DFT results

| Crystal | Case | Method | Remark | Thickness below which it is more stable than the rutile (P42/mnm) phase (at that phase's density) [nm] |
|---|---|---|---|---|
| a free film of α-PbO2-type (Pbcn) GeO2 | with water at a chemical potential of -1.5 eV from a free molecule's energy at 0 K, from bulk and surface energies alone | r2SCAN+rVV10 | this method missed its lab check; rough under about 2 nm | 0.53 |